Simulation summary

H₂O₂-mediated oxidation of the silicon model compound Si(SiH₃)₂F–H at the Si–H bond in aqueous solution, 3 further explicit waters, etchant at 1 mol/L, multistep oxidation
functional: ωB97M-V/SMD//B3LYP-D4
remark: this method missed its lab check; in ωB97M-V/SMD it lies below a neighboring minimum, so is no barrier from that side
activation free energy ΔG‡ from the isolated reactants to TS1 at 25 °C (H transfer with formation of the Si-O bond): 35.1 kJ/mol

aqueous cleavage of the B-O bond of B(OH)2-OH by H2O2 (keeping its O-O bond), 3 further explicit waters, etchant at 1 mol/L, associative path
functional: ωB97M-V/SMD//B3LYP-D4
remark: this method missed its lab check; in ωB97M-V/SMD it lies below a neighboring minimum, so is no barrier from that side
activation free energy ΔG‡ from the isolated reactants to TS1 at 25 °C (H transfer with formation of the B-O bond): 60.0 kJ/mol
ΔG‡(TS2, H transfer) measured from the separated reactants at 25 °C: 53.8 kJ/mol